DFT results

tetragonal AgCuIn2Se4(1 0 0) surface in I-42m, 11.8 Å thin film
functional: GGA-PBEsol
electron affinity: 5.2 eV